DFT results

PBE+D3(BJ) predicts that cubic CsPbF<sub>3</sub> (+1.5% biaxial strain in the (001) plane, other dimensions held) has an energy relative to the unstrained cell of 2.369 meV/atom and a mean in-plane stress, positive in tension of 1.426 GPa.
PET-OMat-S+D3(BJ) (machine-learned potential) gives ordered Ge<sub>2.5</sub>Si<sub>0.5</sub>N<sub>4</sub> (space group R-3m) (+1% biaxial strain in the (0001) plane) an energy relative to the unstrained cell of 3.611 meV/atom and a mean in-plane stress, positive in tension of 5.710 GPa.
DFT-PBE gives ordered PbZr<sub>0.5</sub>Ti<sub>0.5</sub>O<sub>3</sub> (space group Amm2) (-2% uniaxial strain along [010]) an energy relative to the unstrained cell of 1.355 meV/atom and a uniaxial stress, positive in tension of -1.655 GPa.
PET-OMat-S (machine-learned potential) gives ordered Ga<sub>0.5</sub>Al<sub>0.5</sub>As (space group P3m1) (+4.5% biaxial strain in the (0001) plane, other dimensions held) an energy relative to the unstrained cell of 42.72 meV/atom and a mean in-plane stress, positive in tension of 5.773 GPa.
SevenNet-0 (machine-learned potential) predicts that Hf3SiO8 (space group Immm) (+1.6% uniaxial strain along [010], other dimensions held) has an energy relative to the unstrained cell of 3.668 meV/atom and a uniaxial stress, positive in tension of 6.261 GPa.
PET-MAD-S 1.6+D3(BJ) (machine-learned potential) predicts that ZnN<sub>2</sub>O<sub>6</sub> (space group Pa-3) (+1.5% uniaxial strain along [111]) has an energy relative to the unstrained cell of 0.456 meV/atom and a uniaxial stress, positive in tension of 0.875 GPa.
PET-OMat-S+D3(BJ) (machine-learned potential) gives ZrGeTe (space group P4/nmm) (-2.4% uniaxial strain along [001]) an energy relative to the unstrained cell of 5.802 meV/atom and a uniaxial stress, positive in tension of -3.713 GPa.
PET-OMat-S (machine-learned potential) predicts that open-framework Si (Si24) (space group Cmcm) (-0.75% biaxial strain in the (001) plane) has an energy relative to the unstrained cell of 1.426 meV/atom and a mean in-plane stress, positive in tension of -1.391 GPa.
PBEsol+D3(BJ)-ATM predicts that quartz (SiO<sub>2</sub>) (space group P3<sub>2</sub>21) (+2% biaxial strain in the (0001) plane) has an energy relative to the unstrained cell of 2.550 meV/atom and a mean in-plane stress, positive in tension of 1.548 GPa.
PET-MAD-S 1.6 (machine-learned potential) predicts that NbVO<sub>5</sub> (space group Cm) (-2.4% biaxial strain in the (001) plane) has an energy relative to the unstrained cell of 13.17 meV/atom and a mean in-plane stress, positive in tension of -6.296 GPa.
rigid-ion Morse (force field) gives ordered Zr<sub>0.25</sub>Ti<sub>0.75</sub>O<sub>2</sub> (space group P2/m) (-3% biaxial strain in the (010) plane, other dimensions held) an energy relative to the unstrained cell of 37.02 meV/atom and a mean in-plane stress, positive in tension of -19.32 GPa.
rigid-ion Morse (force field) predicts that ordered Mg<sub>0.5</sub>Zn<sub>0.5</sub>O (space group P3m1) (+0.5% biaxial strain in the (0001) plane) has an energy relative to the unstrained cell of 0.267 meV/atom and a mean in-plane stress, positive in tension of 0.719 GPa.
PBEsol+D3(BJ) gives ZnO (space group F-43m) (+2% biaxial strain in the (111) plane, other dimensions held) an energy relative to the unstrained cell of 10.47 meV/atom and a mean in-plane stress, positive in tension of 6.684 GPa.
PET-OMat-S (machine-learned potential) gives Cd<sub>3</sub>Mg<sub>4</sub>S<sub>4</sub>Se<sub>3</sub> (space group R3m) (+2.4% biaxial strain in the (11-20) plane) an energy relative to the unstrained cell of 7.625 meV/atom and a mean in-plane stress, positive in tension of 1.948 GPa.
MACE-MPA-0 (machine-learned potential) gives Co<sub>6</sub>PdGaN<sub>2</sub> (space group P4/mmm) (+1.5% shear strain between [110] and [001]) an energy relative to the unstrained cell of 0.448 meV/atom and a shear stress of 0.953 GPa.
DFT-PBEsol predicts that Sc2LuAlO6 (space group P-6m2) (+3% uniaxial strain along [0001], other dimensions held) has an energy relative to the unstrained cell of 7.693 meV/atom and a uniaxial stress, positive in tension of 7.216 GPa.